Task: estimate the rev-vdW-DF2 result for the reaction Ru(C6H6)(tmm)* → Ru(C6H6)* + tmm* on Ru(0001) precovered with 3.1 tmm per nm² (1.59 nm² cell, tmm: trimethylenemethane) (remark: this method missed its lab check on clean surfaces' barriers; the clean surface's value is doubtful; only an estimate, as no saddle converged; it binds differently on the clean surface).
Answer: ΔETS relative to the clean surface (gas-phase reference for both) 5.88 eV